Calculated properties

Q: What does r²SCAN give for an In atom (bonded to 6 O; 2.86 Å from the defect) at interstitial H (charge -1; as a hydroxyl; nearest metals Zn at 2.5 Å, Ga at 2.6 Å, Zn at 2.6 Å, Ga at 2.8 Å and In at 2.8 Å) in a-InGaZnO4 (cooling rate 270 K/ps) (remark: such values missed their lab check, which had only other elements; a learned potential made the glass; it may ionize in a larger cell; metals trap two of the electrons, and in HSE06 such forms are almost never as stable as charge +1; the sign means little, as η is near 1)?
A: The ¹¹⁵In quadrupolar coupling constant C_Q is -165 MHz and the η (EFG) is 0.95.